First-principles data

* clean α-Al2O3(0001) surface, Ge atom (in Cl3Ge; bonded to 3 Cl, and to O of the surface) of reacted GeCl4 (split into Cl3Ge (on Al and O) and Cl (on Al)), surface concentration Γ = 0.73 nm⁻²: HSE06 ΔSCF on r²SCAN+rVV10 geometries (remark: its lab check passed, but had no case like this; a 3p hole stands in for the 3d one; other products may be lower; less sure, as electrons probably drifted into a level that the hole pulls down) Ge 3d5/2 core-electron binding energy (CEBE) from the adsorbate-free substrate's vacuum level on a scale anchored to one measured line 38.27 eV
* organosilicate glass (SiCOH) with 25% of the bridging O atoms replaced by CH2 (Si32C16O48H32 supercell), reaction Si-O + NH3 → Si-NH2 + H-O of one molecule with one Si-O bond, for one 1.62 Å Si–O bond chosen for its low-energy transition state, attacked Si coordinated by 4 O, leaving O by 2 Si, Si–O–Si angle 135°: r²SCAN on r²SCAN+rVV10 geometries (remark: not checked against measurements; the glass is a bond-switching model) energy of the molecular precursor state relative to the gas-phase molecule plus the empty glass 0.01 eV
* [Ta(C5HF6O2)(OH)4] species in an aqueous medium, distorted octahedral, singlet, ligand bound by 2 carbonyl O; ligand, in any protonation state: hexafluoroacetylacetonate: ωB97M-V/SMD//B3LYP-D4 with no outer waters Wiberg bond order from Ta to the ligand's carbonyl O 0.35, smallest Ta–O(hydroxide) Wiberg bond index (WBI) 0.92, Ta–OH Wiberg bond order (highest value) 0.94
* RuO4 adsorbed on dried amorphous SiO2, with strained, exposed Si and 1.4 free OH per nm², coverage 0.69 per nm², intact: CCSD(T)-corrected RPA+rSE//r²SCAN+rVV10 (remark: not checked against measurements; one small patch, and a learned potential made the glass; the surface is metastable, as it has a lower form) adsorption energy E_ads (negative = exothermic) -0.70 eV
* W on Ti's site in amorphous Ti47N33O20, mean over sites: PBEsol on r²SCAN geometries (remark: not checked against measurements; a learned potential made the glass; the electronic state varies in some hops; sites were chosen for an easy hop of the host's atom) barrier to jump into a neighbouring Ti vacancy 1.61 eV, vacancy-hop activation energy relative to Ti self-diffusion (migration barrier difference minus binding energy) 0.83 eV
* gas-phase dissociation NiCp(OH) → Ni(OH) + Cp: B2GP-PLYP-D3(BJ)//ωB97X-D3(BJ) (remark: not checked against measurements; spin-contaminated; an electronic state is unsure) bond dissociation energy (BDE) at 0 K 3.83 eV
* interstitial oxygen in amorphous gallium zinc oxide (Ga:Zn = 1:2), at a site where it rests at charge 0 as a peroxide ion, with O bonded to Zn at 1.97 Å, Zn at 2.04 Å, Zn at 2.20 Å, and O bonded to Zn at 2.01 Å, Ga at 2.20 Å, Zn at 2.50 Å: hybrid DFT (HSE06) (remark: a learned potential made the glass; not checked against measurements, and a related check on crystals missed; the RPA puts such levels lower in energy; one site in one model; includes a lasting rearrangement of the glass) (0/2-) charge transition level below the CBM 0.92 eV
* V2AlC [P63/mmc], Si migration by the vacancy mechanism, on Al's site, paired with a vacancy of Al: PBEsol on r²SCAN geometries (remark: the same calculation in r2SCAN missed its lab check) activation energy of diffusion at a fixed vacancy concentration 0.67 eV
* Ir(111), with a quarter layer of O in fcc hollows (2×2), surface Ir atom (bonded to 9 Ir, and to Cl of the adsorbate; 1.2 Å below the adsorbate-free surface's top heavy atom) beside intact adsorbed SiCl4, coverage 0.98 per nm²: r²SCAN+rVV10 (remark: at best metastable, as a reacted form is lower) minimum bond distance r_min(Ir–Ir) 2.71 Å, d_max(Ir–Ir) 2.73 Å, distance from surface Ir to the bonded Cl atom of the adsorbate 2.70 Å
* amorphous In-Ga oxide (In:Ga = 1:1), In atom (bonded to 6 O; to 5 O without the defect; 2.66 Å from the defect) at interstitial H (charge -1; as H on metal; nearest metals Ga at 1.7 Å, In at 2.0 Å, In at 2.7 Å, Ga at 3.0 Å and In at 3.6 Å): LAK on r²SCAN geometries (remark: such values missed their lab check, which had only other elements; a learned potential made the glass; usually not the lowest form at this charge) ¹¹⁵In quadrupolar coupling constant C_Q -178 MHz
* zinc-blende InP [F-43m], K on In's site, with the pure elements as reservoirs: hybrid DFT (HSE06) (remark: not converged with the cell's size; not checked against measurements) formation energy (EF = Eg/2) 3.33 eV, stable charge state q at midgap EF -1 e, charge-state 0 formation energy (EF at the VB maximum) 3.33 eV, charge-state -1 formation energy (EF at the VB maximum) 4.03 eV, charge-state -2 formation energy (EF at the VB maximum) 4.96 eV
* clean Cu(111) surface, H2O adsorbed on a full inhibitor layer of acetylacetone (enol) (bound by Hacac → C5H7O2* + ½ H2; 2.7 per nm²), in-plane cell area 1.48 nm²: r²SCAN+rVV10 (remark: includes a rearrangement of the surface) Δμz of the cell on adsorption, with z along the outward normal and positive meaning positive end outward -0.04 e Å, ΔΦ 0.04 eV, ZPVE contribution to the adsorption energy 0.12 eV, harmonic adsorption entropy at 250 °C and 1 bar -162 J/(mol K)
* silicon, substitutional Ag complexed with a H interstitial defect, total magnetic moment 2 μB for q = 0 and 1 μB for q = -1: DFT (r2SCAN) (remark: the spin is unsure; such values missed their lab check) emission FWHM at 0 K for electron capture in charge state 0 0.05 eV, 0 K emission peak width (FWHM) for capture of a VBM hole by the -1 charge state 0.10 eV
* reaction of surface-bound MoF2 with one hydrogen adatom that leaves MoF and HF adsorbed on the Mo/N-terminated (001) face of beta-phase Mo2N: RPBE//rev-vdW-DF2 ETS − EIS, with the reactants adsorbed separately as the initial state 1.65 eV
* OH-covered monoclinic HfO2(-111) (2.3 terminal OH nm⁻², 2.3 bridging OH nm⁻²), band of the symmetric C-H stretch of CH3 bonded to Si (3 modes per cell) at the reacting site after the step O-H* + SiMe3Cl → O-SiMe3* + HCl, 1.3 nm² per periodic cell: DFT-PBEsol (remark: the product may have lower forms) average interatomic distance in the bonds that stretch 1.106 Å
* complex formation step NH2OH + [Cr(H2O)6]³⁺ ⇌ [Cr(NH2OH)(H2O)5]³⁺ + H2O in aqueous medium, ligand, in any protonation state: hydroxylamine: r²SCAN-D4/SMD//B3LYP-D4 with 12 explicit outer waters (remark: the same calculation in ωB97M-V/SMD missed its lab check; the method's mean absolute error on like measurements is 1.9 log units) log10 of the complex formation constant at 25 °C 5.0
* Pt3Al [P4/mbm, tetragonal], geometry optimized at the r²SCAN level: LAK Fermi velocity averaged over the Fermi surface 4.31 ×10⁵ m/s
* Mo(110) with 8.0 O/nm² on the terrace, etch step *MoO2 + *O → MoO3(g) (the Mo is an adatom, and takes O from the terrace), 1.12 nm² slab cell: rev-vdW-DF2//r²SCAN+rVV10 (remark: not checked against measurements; a higher saddle may lie on the way; the saddle may be that of another motion) activation barrier 0.60 eV, reverse barrier from the adsorbed products 0.25 eV, highest overall barrier between any state and a later state, with the desorption step counted 5.12 eV
* amorphous InGaZnO4, O atom (bonded to 1 In, 1 Ga and 1 Zn; 3.03 Å from the defect) at interstitial H (charge -1; as H on metal; nearest metals Zn at 1.7 Å, Ga at 1.7 Å, Ga at 3.1 Å, In at 3.4 Å and In at 3.4 Å): HSE06 on r²SCAN geometries (remark: such values missed their lab check; a learned potential made the glass; usually not the lowest form at this charge; includes a lasting rearrangement of the glass) electric quadrupole coupling constant C_Q of the O-17 nucleus 5.93 MHz
* gaseous OsS3, name: osmium trisulfide: ωB97M-V without VV10//ωB97X-D3(BJ) μ 0.00 D
* wurtzite-structure AlN containing 12.5 at.% indium and 12.5 at.% yttrium relative to total cations, fully relaxed Al36In6Y6N48 supercell, one special quasi-random structure: DFT (r2SCAN) ε⊥(0) relative to c at fixed strain 9.31, static dielectric constant along c at fixed strain 11.44
* β-Si3N4(0001) with 6.0 NH2 and 6.0 NH per nm², surface N atom (bonded to 2 Si, and to Hf of the adsorbate; 1.5 Å below the adsorbate-free surface's top heavy atom) beside the adsorbed product of the step N-H* + HfI4 → N-HfI3* + HI, coverage 0.67 per nm²: r²SCAN+rVV10 (remark: the product may have lower forms) bonded N–Si distance 1.71 Å, distance from surface N to the bonded Hf atom of the adsorbate 2.08 Å
* a-In–Ga–Zn–O with cation ratio In:Ga:Zn = 2:1:2, Zn atom (bonded to 5 O; to 4 O without the defect; 2.68 Å from the defect) at interstitial H (charge +1; as a hydroxyl; nearest metals Ga at 2.3 Å, Ga at 2.5 Å, Zn at 2.7 Å, Ga at 3.3 Å and In at 3.3 Å): LAK on r²SCAN geometries (remark: such values missed their lab check; a learned potential made the glass; includes a lasting rearrangement of the glass) ⁶⁷Zn NMR quadrupolar coupling parameter C_Q -14.3 MHz
* gas-phase reaction TiCp2Me2 + HF → TiCp2MeF + CH4: r²SCAN-D4//PBE0-D3(BJ) (remark: not checked against measurements; the barrier from the reactants' complex may be much higher) one-step barrier height in enthalpy at 298 K with respect to the free reactants 12.1 kJ/mol